Crystal, Space group, Functional, Incompressibility [GPa]
Y2Zn3, Cmcm, r²SCAN, 69
Hf8C3N2, C2/m, r²SCAN, 183
InGeS, R-3m, r2SCAN+rVV10, 39
TmTa2N4, Cmcm, r²SCAN, 276
SiSeS, P2_1/c, r2SCAN+rVV10, 17
As8Te3, R-3m, r2SCAN+D4, 38
CaAuGa, Pnma, r²SCAN, 72
Ca3SnSe4, P4/mmm, r²SCAN, 52